Computed values

formula	space group	method	result
Ca-Pd compound Ca4Pd	Ibam, no. 72	r²SCAN	Fermi-level DOS projected onto Ca 3d orbitals (per eV per Ca atom) 0.55; Fermi-level DOS projected onto Pd 4d orbitals (per eV per Pd atom) 0.21
Al1 Pt2 Rh1 Sn2 Y3	Amm2, no. 38	r²SCAN	Fermi-level DOS projected onto Y 4d orbitals (per eV per Y atom) 0.55; Fermi-level DOS projected onto Rh 4d orbitals (per eV per Rh atom) 0.36; Fermi-level DOS projected onto Pt 5d orbitals (per eV per Pt atom) 0.16; Fermi-level DOS projected onto Al 3p orbitals (per eV per Al atom) 0.43; Fermi-level DOS projected onto Sn 5s orbitals (per eV per Sn atom) 0.015; Fermi-level DOS projected onto Sn 5p orbitals (per eV per Sn atom) 0.41
Ca-Pt-Zn compound Ca3Pt2Zn9	Immm, no. 71	r²SCAN	Fermi-level DOS projected onto Ca 3d orbitals (per eV per Ca atom) 0.52; Fermi-level DOS projected onto Pt 5d orbitals (per eV per Pt atom) 0.20; Fermi-level DOS projected onto Zn 3d orbitals (per eV per Zn atom) 0.007
umangite (Cu3Se2)	-	r²SCAN	Fermi-level DOS projected onto Cu 3d orbitals (per eV per Cu atom) 0.57; Fermi-level DOS projected onto Se 4p orbitals (per eV per Se atom) 1.00
barium gold zinc germanide (Ba2AuZnGe2)	P-6m2, no. 187	r²SCAN	Fermi-level DOS projected onto Ba 5d orbitals (per eV per Ba atom) 0.39; Fermi-level DOS projected onto Au 5d orbitals (per eV per Au atom) 0.22; Fermi-level DOS projected onto Zn 3d orbitals (per eV per Zn atom) 0.011; Fermi-level DOS projected onto Ge 4s orbitals (per eV per Ge atom) 0.018; Fermi-level DOS projected onto Ge 4p orbitals (per eV per Ge atom) 0.94
Mg-Pd compound MgPd3	I4/mmm, no. 139	r²SCAN	Fermi-level DOS projected onto Pd 4d orbitals (per eV per Pd atom) 0.50
double perovskite La2CuIrO6	P-1	r2SCAN+U	Fermi-level DOS projected onto La 5d orbitals (per eV per La atom) 0.009; Fermi-level DOS projected onto La 4f orbitals (per eV per La atom) 0.005; Fermi-level DOS projected onto Cu 3d orbitals (per eV per Cu atom) 0.015; Fermi-level DOS projected onto Ir 5d orbitals (per eV per Ir atom) 0.34; Fermi-level DOS projected onto O 2p orbitals (per eV per O atom) 0.037
La-Pt-Cu compound La3PtCu	C2/m, no. 12	r²SCAN	Fermi-level DOS projected onto La 5d orbitals (per eV per La atom) 1.01; Fermi-level DOS projected onto La 4f orbitals (per eV per La atom) 0.099; Fermi-level DOS projected onto Pt 5d orbitals (per eV per Pt atom) 0.15; Fermi-level DOS projected onto Cu 3d orbitals (per eV per Cu atom) 0.068
copper niobium tungsten telluride (Cu6NbWTe8)	P-4m2, no. 115	r2SCAN+rVV10	Fermi-level DOS projected onto Cu 3d orbitals (per eV per Cu atom) 0.083; Fermi-level DOS projected onto Nb 4d orbitals (per eV per Nb atom) 0.69; Fermi-level DOS projected onto W 5d orbitals (per eV per W atom) 1.76; Fermi-level DOS projected onto Te 5s orbitals (per eV per Te atom) 0.009; Fermi-level DOS projected onto Te 5p orbitals (per eV per Te atom) 0.21
thallium cerium manganese selenide (Tl4Ce3MnSe8)	R-3m, no. 166	r2SCAN+rVV10	Fermi-level DOS projected onto Tl 6s orbitals (per eV per Tl atom) 0.004; Fermi-level DOS projected onto Tl 6p orbitals (per eV per Tl atom) 0.004; Fermi-level DOS projected onto Ce 5d orbitals (per eV per Ce atom) 0.007; Fermi-level DOS projected onto Ce 4f orbitals (per eV per Ce atom) 4.71; Fermi-level DOS projected onto Mn 3d orbitals (per eV per Mn atom) 0.006; Fermi-level DOS projected onto Se 4p orbitals (per eV per Se atom) 0.008
yttrium cobalt iridium germanide (YCoIrGe2)	I-4m2, no. 119	r²SCAN	Fermi-level DOS projected onto Y 4d orbitals (per eV per Y atom) 0.58; Fermi-level DOS projected onto Co 3d orbitals (per eV per Co atom) 0.71; Fermi-level DOS projected onto Ir 5d orbitals (per eV per Ir atom) 0.42; Fermi-level DOS projected onto Ge 4s orbitals (per eV per Ge atom) 0.022; Fermi-level DOS projected onto Ge 4p orbitals (per eV per Ge atom) 0.21
Sc-Cu-Al-Sn compound Sc3CuAl3Sn2	P-62m, no. 189	r²SCAN	Fermi-level DOS projected onto Sc 3d orbitals (per eV per Sc atom) 0.83; Fermi-level DOS projected onto Cu 3d orbitals (per eV per Cu atom) 0.13; Fermi-level DOS projected onto Al 3p orbitals (per eV per Al atom) 0.20; Fermi-level DOS projected onto Sn 5s orbitals (per eV per Sn atom) 0.015; Fermi-level DOS projected onto Sn 5p orbitals (per eV per Sn atom) 0.23
La-Ir-Cu-In compound LaIrCuIn5	Imm2, no. 44	r²SCAN	Fermi-level DOS projected onto La 5d orbitals (per eV per La atom) 0.56; Fermi-level DOS projected onto La 4f orbitals (per eV per La atom) 0.12; Fermi-level DOS projected onto Ir 5d orbitals (per eV per Ir atom) 0.46; Fermi-level DOS projected onto Cu 3d orbitals (per eV per Cu atom) 0.088; Fermi-level DOS projected onto In 5s orbitals (per eV per In atom) 0.063; Fermi-level DOS projected onto In 5p orbitals (per eV per In atom) 0.26
barium tantalum oxide (Ba3Ta2O7)	Cmmm, no. 65	r2SCAN+rVV10	Fermi-level DOS projected onto Ba 5d orbitals (per eV per Ba atom) 0.29; Fermi-level DOS projected onto Ta 5d orbitals (per eV per Ta atom) 1.36; Fermi-level DOS projected onto O 2p orbitals (per eV per O atom) 0.075
vanadium tungsten sulfide (V2WS6)	C2/m, no. 12	r2SCAN+rVV10	Fermi-level DOS projected onto V 3d orbitals (per eV per V atom) 0.49; Fermi-level DOS projected onto W 5d orbitals (per eV per W atom) 0.37; Fermi-level DOS projected onto S 3p orbitals (per eV per S atom) 0.11
chromium phosphide (Cr2P)	P-62m, no. 189	r²SCAN	Fermi-level DOS projected onto Cr 3d orbitals (per eV per Cr atom) 0.71; Fermi-level DOS projected onto P 3p orbitals (per eV per P atom) 0.14
Zr-Ni-Ir compound Zr2Ni5Ir	Pbam, no. 55	r²SCAN	Fermi-level DOS projected onto Zr 4d orbitals (per eV per Zr atom) 0.14; Fermi-level DOS projected onto Ni 3d orbitals (per eV per Ni atom) 0.55; Fermi-level DOS projected onto Ir 5d orbitals (per eV per Ir atom) 0.60
C2 N2 O1 Y6	C2/m, no. 12	r²SCAN	Fermi-level DOS projected onto Y 4d orbitals (per eV per Y atom) 0.34; Fermi-level DOS projected onto C 2p orbitals (per eV per C atom) 0.18; Fermi-level DOS projected onto O 2p orbitals (per eV per O atom) 0.021; Fermi-level DOS projected onto N 2p orbitals (per eV per N atom) 0.026
La-Pt-Sn compound La2PtSn	Amm2, no. 38	r²SCAN	Fermi-level DOS projected onto La 5d orbitals (per eV per La atom) 0.33; Fermi-level DOS projected onto La 4f orbitals (per eV per La atom) 0.052; Fermi-level DOS projected onto Pt 5d orbitals (per eV per Pt atom) 0.10; Fermi-level DOS projected onto Sn 5s orbitals (per eV per Sn atom) 0.016; Fermi-level DOS projected onto Sn 5p orbitals (per eV per Sn atom) 0.46
Pd-Cu-In compound PdCuIn4	P4/mmm, no. 123	r²SCAN	Fermi-level DOS projected onto Pd 4d orbitals (per eV per Pd atom) 0.15; Fermi-level DOS projected onto Cu 3d orbitals (per eV per Cu atom) 0.084; Fermi-level DOS projected onto In 5s orbitals (per eV per In atom) 0.075; Fermi-level DOS projected onto In 5p orbitals (per eV per In atom) 0.35
zirconium niobium gallium carbide (ZrNb3Ga2C2)	P3m1, no. 156	r²SCAN	Fermi-level DOS projected onto Zr 4d orbitals (per eV per Zr atom) 0.58; Fermi-level DOS projected onto Nb 4d orbitals (per eV per Nb atom) 0.62; Fermi-level DOS projected onto Ga 4s orbitals (per eV per Ga atom) 0.008; Fermi-level DOS projected onto Ga 4p orbitals (per eV per Ga atom) 0.17; Fermi-level DOS projected onto C 2p orbitals (per eV per C atom) 0.062
mercury rhenium fluoride (Hg2ReF6)	Cmmm, no. 65	r2SCAN+rVV10	Fermi-level DOS projected onto Hg 5d orbitals (per eV per Hg atom) 0.003; Fermi-level DOS projected onto Re 5d orbitals (per eV per Re atom) 0.70; Fermi-level DOS projected onto F 2p orbitals (per eV per F atom) 0.070
yttrium hafnium zirconium nitride (YHfZr2N4)	R3m, no. 160	r²SCAN	Fermi-level DOS projected onto Y 4d orbitals (per eV per Y atom) 0.29; Fermi-level DOS projected onto Hf 5d orbitals (per eV per Hf atom) 0.39; Fermi-level DOS projected onto Zr 4d orbitals (per eV per Zr atom) 0.58; Fermi-level DOS projected onto N 2p orbitals (per eV per N atom) 0.092
Pd6Au2Bi	C2/m	r²SCAN	Fermi-level DOS projected onto Pd 4d orbitals (per eV per Pd atom) 0.49; Fermi-level DOS projected onto Au 5d orbitals (per eV per Au atom) 0.099; Fermi-level DOS projected onto Bi 6s orbitals (per eV per Bi atom) 0.070; Fermi-level DOS projected onto Bi 6p orbitals (per eV per Bi atom) 0.40